DFT results

Crystal  Symmetry  System  Functional  Remark  Result
Re2GaAl  P4mm  (001) surface  r²SCAN  -  specific surface energy 1.70 J/m²
InAs2O6  P63  -  HSE06  -  formation energy from the elements -1.38 eV/atom
Sn6SiO8  P63mc  (11-20) surface  r²SCAN  -  specific surface energy 0.31 J/m²
PdHf11N16  P2  -  r2SCANh  -  calculated energy gap 0.77 eV
ScTaW2C4  P63mc, hexagonal  -  r²SCAN  -  incompressibility 313 GPa
HfTi2B6  R-3m  -  r²SCAN  -  mean atomic volume 9.0 A^3/atom
Be9Al22Si9As40  P2  -  HSE06  -  calculated energy gap 0.84 eV
RbCa2Mo2O8(OH)·H2O  P1  -  r²SCAN  -  energy of the self-trapped hole level above the valence band maximum 3.27 eV; STH binding energy 1.50 eV; depth of the self-trapped hole level on O 3.27 eV
(112) PaNiRhGa2 surface  P4/nmm, tetragonal  -  RPBE  on (112), C next to Pa, H to Pa and Rh  RPBE activation energy for CH4 dissociation from the gas phase 1.01 eV; RPBE energy of the CH4 dissociation transition state relative to the gas-phase molecule and clean surface 1.01 eV; RPBE energy of CH4 fragments coadsorbed on neighboring sites 0.42 eV
NaLiWO4  P4122  -  r²SCAN  -  mean atomic volume 12.1 A^3/atom
ordered Zn2Ge0.75Si0.25O4  P-4m2, tetragonal  -  r²SCAN  -  incompressibility 198 GPa
Zr4Ge4Si  Pmmn, orthorhombic  -  r²SCAN  -  density ρ 6.87 g/cm^3; decomposition energy ΔE_d (compound minus competing phases) 37 meV per atom; E_coh 5.55 eV/atom; density of states at the Fermi level 0.26 per eV per atom